- W2MoN3 (P3m1), -2% biaxial strain in the (0001) plane: PBE ε_⊥ (normal to the (0001) plane) 1.398 %